When an O atom (bonded to 2 In and 2 Ga; 3.48 Å from the defect) at an O vacancy holding one H (charge -1; as H on metal; the missing O was bonded to 3 In and 1 Zn; nearest metals In at 2.2 Å, In at 2.2 Å, Zn at 2.3 Å, In at 2.3 Å and Ga at 3.2 Å) in amorphous In-Ga-Zn-O (In:Ga:Zn = 4:2:3) is calculated with DFT-r2SCAN (remark: such values missed their lab check; a learned potential made the glass; it may ionize in a larger cell; metals trap two of the electrons, and in HSE06 such forms are almost never as stable as charge +1), the quadrupole coupling C_Q of ¹⁷O is 3.54 MHz and the field-gradient asymmetry η is 0.31.

When the reaction MoF6 → MoF5* + F* at a full inhibitor layer of 3-hexyne (bound by hexyne → C6H9* + ½ H2; 2.8 per nm²) on bare TiN(100) (1.78 nm² cell) is calculated with r2SCAN+rVV10 (remark: not checked against measurements; its electronic state is in doubt), the reaction energy (from the separated reactants to the adsorbed products) is -3.75 eV.